Calculated properties

## monoclinic Tm₂OS₂ (No. 14)
HSE results
remark: 4f levels left out
calculated band gap: 3.7 eV

## monoclinic Nb₂CrTe₆ (No. 12)
HSE results
calculated band gap: 0.0 eV

## orthorhombic TaGd₂CeO₇ (No. 63)
HSE results
calculated band gap: 3.1 eV

## Ca2Co3O8 (P-1)
HSE results
calculated band gap: 2.6 eV

## monoclinic Hf₅Te₈ (No. 12)
HSE results
calculated band gap: 0.0 eV

## trigonal YNa₂Cs₃F₉ (No. 164)
HSE results
calculated band gap: 0.0 eV

## AuAlTe2 (Pccm)
HSE results
calculated band gap: 1.5 eV

## orthorhombic Cs₂TeI (No. 63)
HSE results
calculated band gap: 0.0 eV

## orthorhombic ordered Cs₀.₂K₀.₈I (No. 71)
HSE results
calculated band gap: 4.9 eV

## Sr2Cu2TeSeF2 (P4mm)
HSE results
calculated band gap: 2.3 eV

## monoclinic BaCo₂(PO₄)₂·H₂O (No. 5)
HSE results
calculated band gap: 5.0 eV

## rhombohedral InPt₂Sr (No. 166)
r²SCAN results
calculated band gap: 0.0 eV